r²SCAN (Freysoldt) run on F on a 3-fold site in a 2 nm HfO₂ film over a 1 nm SiO₂ interfacial layer with a +0.2 V dipole layer finished: binding energy E_bind = 0.000 eV, log10 Vt shift (mV) = -1.03, log₁₀ of the gate dielectric leakage in A/cm² = -2.03, log10 of the random telegraph noise in µV = 1.76